DFT results

1. amorphous In-Ga-Zn-O (In:Ga:Zn = 4:2:3), O atom (bonded to 1 In, 1 Ga and 1 Zn; 3.67 Å from the defect) at an O vacancy holding one H (charge -1; as H on metal; the missing O was bonded to 2 In and 1 Ga; nearest metals In at 1.8 Å, In at 1.8 Å, Ga at 2.1 Å, In at 3.1 Å and Ga at 3.2 Å): r²SCAN (remark: such values missed their lab check; a learned potential made the glass; it may ionize in a larger cell; metals trap two of the electrons, and in HSE06 such forms are almost never as stable as charge +1) quadrupole coupling C_Q of ¹⁷O 4.19 MHz, field-gradient asymmetry η 0.45